First-principles data

At the r2SCAN meta-GGA level, selenium on the zinc site in zincblende ZnSe (space group F$\bar{4}$3m) (in the q = 0 charge state) (remark: such values missed their lab check, which had only other elements) shows an initial-state Se 3d core-level binding energy shift relative to the pristine crystal for an atom 0.0 Å from the defect center of 0.95 eV, an initial-state chemical shift of the Se 3d binding energy with respect to the defect-free host, averaged over 3 atoms located 2.6 Å from the center of the defect of 0.38 eV, an initial-state Se 3d core-level binding energy shift relative to the pristine crystal for an atom 3.3 Å from the defect center of -0.89 eV, an initial-state chemical shift of the Zn 2p binding energy with respect to the defect-free host, averaged over 3 atoms located 3.5 Å from the center of the defect of 0.01 eV, an initial-state chemical shift of the Se 3d binding energy with respect to the defect-free host, averaged over 3 atoms located 4.0 Å from the center of the defect of 0.05 eV and an initial-state chemical shift of the Zn 2p binding energy with respect to the defect-free host, averaged over 5 atoms located 4.2 Å from the center of the defect of 0.10 eV.